Simulation summary

harmonic transition-state theory on rev-vdW-DF2 gives the reaction Ru(dmbd)(CO)3* → Ru(CH3C(CH)C(CH2)CH3)(CO)3* + H* on Ru(10-15) precovered with 11.8 H per nm² (1.69 nm² cell, dmbd: 2,3-dimethylbutadiene) (remark: this method missed its lab check on clean surfaces' barriers; an adsorbed state may be short-lived; it may split as it lands; may be too fast, as any rise to the separated fragments isn't counted) a log10 of the rate constant of the forward reaction in s⁻¹ at 200 °C of 4.7, a log10 of the rate constant of the forward reaction in s⁻¹ at 300 °C of 6.0 and a log10 of the rate constant of the forward reaction in s⁻¹ at 400 °C of 6.9.

HSE06 ΔSCF on r2SCAN geometries gives the silicon-silicon pair (Si_Zr–Si_Zr) in monoclinic ZrO₂ (space group No. 14) (charge 0, atom: Si with 4 O at 1.65 to 1.67 Å, part of the defect) (remark: such values missed their lab check; the frozen core may make Si's shifts 10 to 20% too large) a Si 2p core-level binding energy shift relative to substitutional Si on the Zr site in charge state 0 of -0.60 eV.

r2SCAN on r2SCAN+rVV10 geometries predicts that a C atom (in C2H5; bonded to 2 H and C, and to Ga of the surface) of reacted ZnEt2 (split into C2H5Zn (on Ga and O) and C2H5 (on Ga)) on bare β-Ga2O3(010) (coverage 0.73 per nm²) (remark: the surface is metastable, as it has a lower form; other products may be lower) has a ground-state partial charge on C from Bader analysis of -0.33 e, a net Bader charge of the core-ionized carbon atom, core-hole charge included of -1.18 e and an extra electrons in the adsorbate's Bader volumes with the core hole relative to the ground state (overestimate of charge transfer) of 0.41.

LAK on r2SCAN geometries gives an O atom (bonded to 1 In and 2 Ga at 1.86 to 2.23 Å) in a-In–Ga–Zn–O with cation ratio In:Ga:Zn = 2:3:1 (melt-quench model no. 6, without defects) (remark: such values missed their lab check; a learned potential made the glass) an oxygen-17 quadrupolar coupling C_Q of 4.84 MHz.

HSE06 (relaxed in HSE06) gives F occupying the oxygen site in amorphous 3:1:1 In-Ga-Zn oxide (O site with Zn–O = 1.91 Å and In–O = 2.02, 2.03 Å before defect formation) (remark: a learned potential made the glass; not checked against measurements; one site in one model) a Fermi level, counted upwards from the conduction band minimum, at which the ion takes two electrons and parts into a neutral O vacancy and a distant ion (charge +1) of 0.30 eV.

HSE06 on r2SCAN geometries gives an O atom (bonded to 2 In, 1 Ga and 1 Zn; 3.75 Å from the defect) at interstitial H (charge -1; as a hydroxyl; nearest metals Zn at 2.4 Å, Zn at 2.4 Å, Zn at 2.5 Å, Zn at 2.8 Å and In at 2.9 Å) in a-In–Ga–Zn–O with cation ratio In:Ga:Zn = 1:1:2 (remark: such values missed their lab check; a learned potential made the glass; it may ionize in a larger cell; metals trap two of the electrons, and in HSE06 such forms are almost never as stable as charge +1; includes a lasting rearrangement of the glass) an oxygen-17 quadrupolar coupling C_Q of 2.95 MHz.

r2SCAN predicts that an O atom (bonded to 2 In and 1 Ga; 3.23 Å from the defect) at an O vacancy holding two H (charge 0; as two H on metals; the missing O was bonded to 2 Ga and 1 Zn; nearest metals Ga at 1.6 Å, Ga at 2.1 Å, Zn at 2.1 Å, Ga at 3.2 Å and In at 3.5 Å) in a-In–Ga–Zn–O with cation ratio In:Ga:Zn = 10:1:1 (remark: not checked against measurements; a learned potential made the glass; includes a lasting rearrangement of the glass; with the core hole its sign may differ) has an initial-state O 1s binding energy relative to the average for oxygen in the defect-free film of -0.60 eV and an initial-state O 1s core-level binding energy shift relative to the same atom in the defect-free structure of -0.58 eV.

DD-PBE0 on HSE06 geometries predicts that the tantalum-magnesium pair (Ta_Hf–Mg_Hf) in monoclinic HfO₂ (space group No. 14) (charge -2, spin 1/2, about C1 symmetry, nucleus: Hf with 7 O at 2.06 to 2.24 Å, 3.44 Å from the atom with the most spin) (remark: hardly checked against measurements for such a metal; the isotropic part lacks core polarization) has an isotropic hyperfine coupling constant of ¹⁷⁷Hf of 11.4 MHz and a ¹⁷⁷Hf dipolar HFC A_dip (A∥ = A_iso + 2A_dip) of 0.37 MHz.

r2SCAN predicts that amorphous indium lanthanum oxide (In:La = 5:1 in atomic ratio) with interstitial hydrogen (In–H–In bridge in charge state -1, bonds of 1.80 and 2.17 Å, min. H···O separation 2.57 Å) (remark: a learned potential made the glass; this method's wavenumbers just missed their lab check) has a highest hydrogen mode frequency, harmonic of 1492 cm-1 and a Bader net charge on hydrogen of -0.41 e.

optB88-vdW//rev-vdW-DF2 gives CH₃OH(ads) → CH₃O(ads) + H(ads) on MeCp-covered Ir(211) (1.6 MeCp/nm²) (in-plane cell area 1.82 nm²) (remark: the same calculation in rev-vdW-DF2 missed its lab check on clean surfaces' barriers; any barrier to entering the layer is left out) a transition-state energy relative to the gas-phase reactant of -0.37 eV.

LAK on r2SCAN geometries predicts that an O atom (bonded to 2 In and 1 Ga; 2.66 Å from the defect) at an O vacancy (charge +2; the missing O was bonded to 2 In, 1 Ga and 1 Zn; nearest metals Ga at 2.1 Å, In at 2.3 Å, Zn at 2.6 Å, In at 3.1 Å and Zn at 3.3 Å) in a-In–Ga–Zn–O with cation ratio In:Ga:Zn = 1:2:1 (remark: such values missed their lab check; a learned potential made the glass) has an oxygen-17 quadrupolar coupling C_Q of 4.13 MHz.

rev-vdW-DF2 predicts that an ordered monolayer of the carboxylic acid C11H5F17O2 (R-COOH → RCOO* + ½ H2, R = 1H,1H,2H,2H-perfluorodecyl) on bare CoSi2(111), ending in a Si-Co-Si trilayer (2.73 molecules per nm², 1 per cell) (remark: this kind of calculation missed its lab check) has a height of the monolayer's topmost atom above that of the uncoated surface, excluding hydrogen atoms of 13.1 Å.

ωB97M-V//r2SCAN+rVV10 gives the reaction La* + Cl* + Hdmae(g) → La(dmae)* + HCl(g) (dmae = 2-dimethylaminoethoxide) at a top La atom (originally bonded to 8 Cl) on LaCl3(10-10) (1.96 nm² cell) (remark: not checked against measurements) a reaction energy for uptake of the ligand of -0.36 eV.

r2SCAN on r2SCAN+rVV10 geometries gives a surface W atom (bonded to 10 W, and to F of the adsorbate; 0.1 Å above the adsorbate-free surface's top heavy atom; one of 3 alike) beside intact adsorbed WF6 on adsorbate-free W(110) (adsorption density 0.88 nm⁻²) (remark: at best metastable, as a reacted form is lower) a ground-state partial charge on W from Bader analysis of 0.29 e, a net Bader charge of the core-ionized tungsten atom, core-hole charge included of -0.28 e and a range of initial-state W 4f7/2 core-level shifts among like atoms (max − min) of 0.11 eV.

r2SCAN+rVV10 predicts that pyridine adsorbed on amorphous Ta2O5 with 4.7 OH per nm² (coverage 0.79 per nm², intact) (remark: not checked against measurements; distant slab atoms move, so it may depend on the cell's size; one small patch, and a learned potential made the glass; the surface is metastable, as it has a lower form) has a binding energy to the surface (negative if bound) of -1.49 eV.

LAK on r2SCAN geometries predicts that cubic ZnS (F-43m) doped with Br on 3.12% of the S sites (8.0×10²⁰ cm⁻³) (neutral dopants in a periodic supercell, undoped r2SCAN lattice parameters, without SOC) (remark: the same calculation in HSE06 missed its lab check; the Fermi level is uncertain; the sampled k-points may miss some valleys) has a Fermi level position above the VBM of 4.097 eV and an energy upshift ΔE of the fundamental absorption edge of 1.023 eV.

r2SCAN gives SiO₂/Si(111) interface with a nearby oxygen vacancy (2.4 Å deep in amorphous SiO₂ measured from interface 1, site bonded to 2 Si atoms, Fermi level at the VBM of Si, O₂ molecules as reservoir) (remark: one site in one model; not checked against measurements) a formation energy for a defect charge of 0 of 5.49 eV.

r2SCAN predicts that an O atom (bonded to 3 In and 1 Zn; to 4 In without the defect; 3.18 Å from the defect) at interstitial H (charge -1; as H on metal; nearest metals In at 1.9 Å, In at 1.9 Å, In at 3.2 Å, In at 3.2 Å and In at 3.5 Å) in amorphous InZnO_x (In/Zn = 5/1) (remark: such values missed their lab check; a learned potential made the glass; usually not the lowest form at this charge; includes a lasting rearrangement of the glass) has an oxygen-17 quadrupolar coupling C_Q of 3.31 MHz and a ηQ of 0.28.

r2SCAN gives a V_O carrying 2 extra H atoms near the SiO₂ interface with the polar faces of Al₀.₂₅Ga₀.₇₅N (1.0 Å into amorphous SiO₂ from interface 1 (metal-polar Al₀.₂₅Ga₀.₇₅N(0001)/SiO₂)) (remark: one site in one model; not checked against measurements) a binding energy (positive if bound) relative to 2 separate atoms of interstitial H 3.8 Å into the amorphous SiO2 (Fermi level at the CBM of Al0.25Ga0.75N) of 1.44 eV.

PBEsol on HSE06 geometries gives the niobium-gallium pair (Nb_Sn–Ga_Sn) in tetragonal rutile SnO₂ (charge +1, spin 1/2, about Cs symmetry, nucleus: Sn with 6 O at 2.02 to 2.21 Å, 2.21 Å from the atom with the most spin, mean of 2 alike) a net spin within the atom's Voronoi cell of -0.005 electrons.

r2SCAN predicts that Ca on Ga's site next to interstitial F in wurtzite GaN (space group P63mc) (charge -2, atom: F with 5 Ga at 1.99 to 2.59 Å, 1 Ca at 2.08 Å and 6 N at 2.33 to 2.56 Å, part of the defect) has a ground-state q_Bader(F) of -0.84 e.

PBEsol on r2SCAN geometries predicts that nickel replacing tantalum in TaN (space group No. 189) (lowest-energy inequivalent site, rich limits bounded by the elemental phases or spontaneous vacancy formation, competing compounds not considered) (remark: not checked against measurements; may not be converged with the cell's size) has a solution energy of Ni under Ta-rich conditions, relative to bulk Ni of 3.56 eV and a solution energy of Ni under N-rich conditions, relative to bulk Ni of 0.87 eV.

optB88-vdW//rev-vdW-DF2 predicts that the reaction Mo(CO)6* → Mo(CO)5* + CO* on Mo(321) precovered with 10.8 O per nm² (1.67 nm² cell) (remark: the same calculation in rev-vdW-DF2 missed its lab check on clean surfaces' barriers; an adsorbed state may be short-lived; the layer rearranges into a higher form than its reference, and a lower one may exist) has an activation energy from the adsorbed reactant of 0.66 eV.

PBE0-D3(BJ)//ωB97X-D3(BJ) predicts that the gas-phase ion-pair formation e⁻ + Ta(NtBu)(NMe2)2 → Ta(NtBu)(NMe2)⁻ + NMe2⁺ (rearranged) + e⁻ (remark: not checked against measurements) has a minimum energy thermochemically required for the reaction at 0 K of 9.25 eV.